First-principles data

crystal & symmetry & functional & result \\
\hline
NiPdCaP₂ & I4̄m2, #119 & HSE & elastic constant C33 236.7 GPa; elastic constant C44 68.43 GPa; Poisson's ratio from the Hill-averaged bulk and shear moduli 0.293; speed of sound (longitudinal, polycrystalline) 6.015 km s⁻¹; polycrystalline transverse sound velocity 3.255 km s⁻¹; elastic-constant Debye temperature T_D 434.9 K \\
Pd₂TaP₂ & P3̄m1, #164 & GGA-PBEsol & elastic constant C33 234.1 GPa; elastic constant C44 57.42 GPa; unscreened plasma energy averaged over polarisation directions 5.145 eV; Drude ħω_p (ab-plane component) 4.951 eV; unscreened plasma frequency along c 5.511 eV; product of resistivity and electron mean free path, averaged over directions 11.27 10⁻¹⁶ Ω m² \\
Al₄V₂Sc & I4/mmm, #139 & GGA-PBEsol & elastic constant C33 253.5 GPa; elastic constant C44 96.02 GPa; Poisson's ratio from the Hill-averaged bulk and shear moduli 0.212; speed of sound (longitudinal, polycrystalline) 7.904 km s⁻¹; polycrystalline transverse sound velocity 4.777 km s⁻¹; elastic-constant Debye temperature T_D 628.3 K \\
Pt₂Ru₄NbTa & I4/mmm, #139 & HSE & elastic constant C33 456.0 GPa; elastic constant C44 245.1 GPa; Poisson's ratio from the Hill-averaged bulk and shear moduli 0.244; speed of sound (longitudinal, polycrystalline) 6.093 km s⁻¹; polycrystalline transverse sound velocity 3.543 km s⁻¹; elastic-constant Debye temperature T_D 479.3 K \\